amorphous InGaZnO4 of low density (5.24 g/cm³), Zn atom (neighbours O at 1.97, 1.98, 2.09 and 2.12 Å; nearest metal Zn at 3.03 Å), defect-free, quenched sample 6; HSE06 ΔSCF on r2SCAN geometries (remark: not checked against measurements; a learned potential made the glass); core-level Zn 2p binding-energy shift (relative to its element's mean in the defect-free film): 0.22 eV
amorphous In-Ga-Zn oxide (In:Ga:Zn = 3:1:2), Zn atom (neighbours O at 1.94, 1.96 and 2.00 Å; H at 1.68 Å; nearest metal Zn at 3.06 Å; 1.68 Å from the defect) at an O vacancy holding one H (charge +1; as H on metal; the missing O was bonded to 3 In and 1 Zn; nearest metals Zn at 1.7 Å, In at 2.2 Å, In at 2.5 Å, In at 2.6 Å and In at 3.4 Å); r2SCAN ΔSCF (remark: not checked against measurements; a learned potential made the glass; includes a lasting rearrangement of the glass; without the cell's charged background, about 0.2 eV higher per unit of positive charge); core-level Zn 2p binding-energy shift (relative to its element's mean in the defect-free film): 0.38 eV